1. intermetallic Dy4RhCd in F-43m, cubic: DFT (r2SCAN) reflectance at a wavelength of 450 nm 58 %, reflectance at a wavelength of 550 nm 54 %, reflectance at a wavelength of 633 nm 51 %, reflectance at a wavelength of 650 nm 51 %
2. intermetallic SmPd2Al3 in P6/mmm, hexagonal: DFT (r2SCAN) reflectance at a wavelength of 450 nm 41 %, reflectance at a wavelength of 550 nm 37 %, reflectance at a wavelength of 633 nm 47 %, reflectance at a wavelength of 650 nm 48 %
3. intermetallic Nb5Rh4Cu in P4/mmm, tetragonal: DFT (r2SCAN) reflectance at a wavelength of 450 nm 58 %, reflectance at a wavelength of 550 nm 63 %, reflectance at a wavelength of 633 nm 61 %, reflectance at a wavelength of 650 nm 60 %
4. BFe2PSc in I4mm, tetragonal: DFT (r2SCAN) reflectance at a wavelength of 450 nm 49 %, reflectance at a wavelength of 550 nm 50 %, reflectance at a wavelength of 633 nm 52 %, reflectance at a wavelength of 650 nm 52 %
5. intermetallic Mg4RhCu3 in P4/mmm, tetragonal: DFT (r2SCAN) reflectance at a wavelength of 450 nm 65 %, reflectance at a wavelength of 550 nm 64 %, reflectance at a wavelength of 633 nm 65 %, reflectance at a wavelength of 650 nm 67 %
6. intermetallic Ag3Zn2Ga6 in R-3m, rhombohedral: DFT (r2SCAN) reflectance at a wavelength of 450 nm 84 %, reflectance at a wavelength of 550 nm 83 %, reflectance at a wavelength of 633 nm 83 %, reflectance at a wavelength of 650 nm 83 %
7. intermetallic Sc2MgGa3 in Fmmm, orthorhombic: DFT (r2SCAN) reflectance at a wavelength of 450 nm 51 %, reflectance at a wavelength of 550 nm 53 %, reflectance at a wavelength of 633 nm 53 %, reflectance at a wavelength of 650 nm 53 %
8. Hf3RhCu2 in Cmmm: DFT (r2SCAN) reflectance at a wavelength of 450 nm 38 %, reflectance at a wavelength of 550 nm 54 %, reflectance at a wavelength of 633 nm 59 %, reflectance at a wavelength of 650 nm 60 %
9. TaTe3 in Cmcm: r2SCAN+rVV10 reflectance at a wavelength of 450 nm 47 %, reflectance at a wavelength of 550 nm 42 %, reflectance at a wavelength of 633 nm 42 %, reflectance at a wavelength of 650 nm 41 %
10. intermetallic MgAuGa3 in P2_1/m, monoclinic: DFT (r2SCAN) reflectance at a wavelength of 450 nm 76 %, reflectance at a wavelength of 550 nm 75 %, reflectance at a wavelength of 633 nm 75 %, reflectance at a wavelength of 650 nm 75 %
11. lanthanum iridium silicide (LaIrSi2) in R-3m, rhombohedral: DFT (r2SCAN) reflectance at a wavelength of 450 nm 38 %, reflectance at a wavelength of 550 nm 39 %, reflectance at a wavelength of 633 nm 42 %, reflectance at a wavelength of 650 nm 43 %
12. intermetallic YAu3 in P6_3/mmc, hexagonal: DFT (r2SCAN) reflectance at a wavelength of 450 nm 41 %, reflectance at a wavelength of 550 nm 61 %, reflectance at a wavelength of 633 nm 73 %, reflectance at a wavelength of 650 nm 74 %
13. intermetallic Nb6RuPt in Pm-3, cubic: DFT (r2SCAN) reflectance at a wavelength of 450 nm 64 %, reflectance at a wavelength of 550 nm 68 %, reflectance at a wavelength of 633 nm 68 %, reflectance at a wavelength of 650 nm 68 %
14. intermetallic Zr12In3Al in P4/mmm, tetragonal: DFT (r2SCAN) reflectance at a wavelength of 450 nm 54 %, reflectance at a wavelength of 550 nm 57 %, reflectance at a wavelength of 633 nm 55 %, reflectance at a wavelength of 650 nm 55 %
15. intermetallic Zr4Cu in I4/m, tetragonal: DFT (r2SCAN) reflectance at a wavelength of 450 nm 57 %, reflectance at a wavelength of 550 nm 55 %, reflectance at a wavelength of 633 nm 58 %, reflectance at a wavelength of 650 nm 59 %
16. intermetallic Pd12Cu3Ag in P4/mmm, tetragonal: DFT (r2SCAN) reflectance at a wavelength of 450 nm 64 %, reflectance at a wavelength of 550 nm 66 %, reflectance at a wavelength of 633 nm 68 %, reflectance at a wavelength of 650 nm 69 %
17. Pd2Te3 in R-3m: r2SCAN+rVV10 reflectance at a wavelength of 450 nm 73 %, reflectance at a wavelength of 550 nm 80 %, reflectance at a wavelength of 633 nm 81 %, reflectance at a wavelength of 650 nm 81 %
18. intermetallic Pd3Pt2Al in Cmmm, orthorhombic: DFT (r2SCAN) reflectance at a wavelength of 450 nm 61 %, reflectance at a wavelength of 550 nm 65 %, reflectance at a wavelength of 633 nm 68 %, reflectance at a wavelength of 650 nm 69 %
19. Y2Ir4Ge3Si in P-4m2: DFT (r2SCAN) reflectance at a wavelength of 450 nm 43 %, reflectance at a wavelength of 550 nm 50 %, reflectance at a wavelength of 633 nm 52 %, reflectance at a wavelength of 650 nm 53 %
20. DyRe2 in P63/mmc: DFT (r2SCAN) reflectance at a wavelength of 450 nm 55 %, reflectance at a wavelength of 550 nm 60 %, reflectance at a wavelength of 633 nm 65 %, reflectance at a wavelength of 650 nm 66 %
21. intermetallic BaCaAg3 in Cmcm, orthorhombic: DFT (r2SCAN) reflectance at a wavelength of 450 nm 58 %, reflectance at a wavelength of 550 nm 61 %, reflectance at a wavelength of 633 nm 65 %, reflectance at a wavelength of 650 nm 66 %
22. intermetallic TaRhPd in I4mm, tetragonal: DFT (r2SCAN) reflectance at a wavelength of 450 nm 55 %, reflectance at a wavelength of 550 nm 46 %, reflectance at a wavelength of 633 nm 43 %, reflectance at a wavelength of 650 nm 43 %
23. YZn2Sn2 in Cmcm: DFT (r2SCAN) reflectance at a wavelength of 450 nm 66 %, reflectance at a wavelength of 550 nm 63 %, reflectance at a wavelength of 633 nm 62 %, reflectance at a wavelength of 650 nm 62 %
24. NbPtAu in Cmcm: DFT (r2SCAN) reflectance at a wavelength of 450 nm 53 %, reflectance at a wavelength of 550 nm 60 %, reflectance at a wavelength of 633 nm 63 %, reflectance at a wavelength of 650 nm 63 %
25. intermetallic MgZrBi in P4/nmm, tetragonal: DFT (r2SCAN) reflectance at a wavelength of 450 nm 52 %, reflectance at a wavelength of 550 nm 48 %, reflectance at a wavelength of 633 nm 48 %, reflectance at a wavelength of 650 nm 48 %
26. intermetallic YPd2Zn9 in I4_1/amd, tetragonal: DFT (r2SCAN) reflectance at a wavelength of 450 nm 53 %, reflectance at a wavelength of 550 nm 59 %, reflectance at a wavelength of 633 nm 66 %, reflectance at a wavelength of 650 nm 66 %
27. CrNiIr6 in P4/mmm: DFT (r2SCAN) reflectance at a wavelength of 450 nm 72 %, reflectance at a wavelength of 550 nm 68 %, reflectance at a wavelength of 633 nm 70 %, reflectance at a wavelength of 650 nm 70 %
28. scandium zirconium germanide (ScZrGe) in P4/nmm, tetragonal: DFT (r2SCAN) reflectance at a wavelength of 450 nm 51 %, reflectance at a wavelength of 550 nm 52 %, reflectance at a wavelength of 633 nm 49 %, reflectance at a wavelength of 650 nm 47 %
29. intermetallic CaMg7 in Fm-3m, cubic: DFT (r2SCAN) reflectance at a wavelength of 450 nm 83 %, reflectance at a wavelength of 550 nm 89 %, reflectance at a wavelength of 633 nm 92 %, reflectance at a wavelength of 650 nm 92 %
30. intermetallic Ta5MoMn4 in P4/mmm, tetragonal: DFT (r2SCAN) reflectance at a wavelength of 450 nm 60 %, reflectance at a wavelength of 550 nm 59 %, reflectance at a wavelength of 633 nm 59 %, reflectance at a wavelength of 650 nm 58 %
31. intermetallic Y2WIr3 in P6_3/mmc, hexagonal: DFT (r2SCAN) reflectance at a wavelength of 450 nm 51 %, reflectance at a wavelength of 550 nm 53 %, reflectance at a wavelength of 633 nm 54 %, reflectance at a wavelength of 650 nm 54 %
32. B2InMgO6 in R-3, rhombohedral: DFT (r2SCAN) reflectance at a wavelength of 450 nm 5 %, reflectance at a wavelength of 550 nm 9 %, reflectance at a wavelength of 633 nm 7 %, reflectance at a wavelength of 650 nm 7 %